First-principles data

Formula  Case  Theory  Remark  Energy with that O displaced into the electrode, relative to leaving it in place [eV]
orthorhombic (Pca2_1) Hf₀.₅Zr₀.₅O₂(001) ferroelectric capacitor with Nb-terminated NbN(111) electrodes at zero bias  8 cation planes thick, ordered alloy, rock-salt NbN strained to fit the film, abrupt single-domain model, polarization counted from cubic fluorite, polarized from bottom to top, with one O moved from the film's outermost layer into the electrode at the bottom interface, one per 79 Å², neutral cell  LDA on r²SCAN+rVV10 geometries  the same calculation in r2SCAN+rVV10 missed its lab check; an electrode reconstructed; the defect may be spread over several sites  0.53